First-principles data

Calculations on triclinic MnFe₂Co₂ in P-1 with MACE-MPA-0 (machine-learned potential) yield a Debye temperature from elastic constants of 429.7 K.
With DFT-PBEsol, we obtain for orthorhombic Pt₅AgZn₆ in Cmmm a Debye temperature from elastic constants of 298.2 K.
Calculations on Sc2Cu2Sn in Cmmm with DFT-PBEsol yield a Debye temperature from elastic constants of 333.4 K.
With DFT-PBEsol, we obtain for ThZr2O6 in C2/m a Debye temperature from elastic constants of 402.6 K.
Calculations on monoclinic AgSi₂As₃ in Cc with DFT-PBEsol yield a Debye temperature from elastic constants of 301.8 K.
With PBEsol+D3, we obtain for rhombohedral CsCd₂BO₃Cl₂ in R32 a Debye temperature from elastic constants of 162.2 K.
With DFT-PBEsol, we obtain for orthorhombic Cu₂AsSe₂S in Cmc2₁ a Debye temperature from elastic constants of 190.8 K.
With DFT-PBEsol, we obtain for tetragonal Sc₅SiS₄ in I4/m a Debye temperature from elastic constants of 529.4 K.
Calculations on PtCo2Ru2Al5 in C2/m with PET-OMat-S (machine-learned potential) yield a Debye temperature from elastic constants of 405.4 K.
With DFT-PBEsol, we obtain for monoclinic Mg₃SSe₂ in Cc a Debye temperature from elastic constants of 269.1 K.
Calculations on orthorhombic SrSn₂O₃ in Cmcm with MACE-MPA-0 (machine-learned potential) yield a Debye temperature from elastic constants of 265.1 K.
Calculations on orthorhombic Cs₂AsPS₆ in Imm2 with DFT-r2SCAN yield a Debye temperature from elastic constants of 135.3 K.
With PET-OMat-S (machine-learned potential), we obtain for orthorhombic FeCo₄Si₃ in Cmmm a Debye temperature from elastic constants of 551.1 K.
Calculations on CaTlInPbBr6 in R3 with DFT-r2SCAN yield a Debye temperature from elastic constants of 109.9 K.
Calculations on monoclinic AuAsO₄ in C2/c with DFT-PBEsol (remark: doubtful: it relaxed to a cell whose proportions differ from the given one's by over 8%) yield a Debye temperature from elastic constants of 195.2 K.
With PET-OMat-S (machine-learned potential), we obtain for rhombohedral Ta₂Co₃Ru in R-3m a Debye temperature from elastic constants of 399.8 K.